First-principles data

Hf2VSi2 (P4/mbm); DFT-r2SCAN; E_form -0.78 eV/atom
RhSn11Ge3SbO32 (C2/m); DFT-r2SCAN; E_form -1.75 eV/atom
La10Os7Ir3Si10 (Pmm2); DFT-r2SCAN; E_form -0.81 eV/atom
orthorhombic Sr2Pt2Al (Ibam); DFT-r2SCAN; E_form -0.86 eV/atom
ZnSi5P (P-3m1); r²SCAN+rVV10; E_form -0.07 eV/atom
Mg2V4B9 (R-3m); DFT-r2SCAN; E_form -0.62 eV/atom
monoclinic BiSbSe3 (P21/c); r²SCAN+D4; E_form -0.32 eV/atom
trigonal GaVO4 (gallium vanadate) (P3121); DFT-r2SCAN; E_form -2.31 eV/atom
orthorhombic Mn3B (Cmcm); DFT-r2SCAN; E_form -0.22 eV/atom
monoclinic Tl2Ge2O7 (C2/m); DFT-r2SCAN; E_form -1.32 eV/atom
tetragonal Y3CoRuAu4Si6 (I-4m2); DFT-r2SCAN; E_form -0.67 eV/atom
ZrGeSi (Cmcm); DFT-PBEsol; E_form -0.72 eV/atom